{"compound": "manganese metasilicate", "space_group": "R-3", "system": "-0.8% isotropic strain within the (0001) plane", "method": "MACE-MPA-0 (machine-learned potential)", "remark": "without LO-TO splitting", "highest optical phonon frequency at Γ [cm⁻¹]": 743}
{"compound": "Au5Cr", "space_group": "Cmmm", "system": "-2.25% isotropic strain within the (001) plane", "method": "HSE06", "volume [A^3/atom]": 17.1}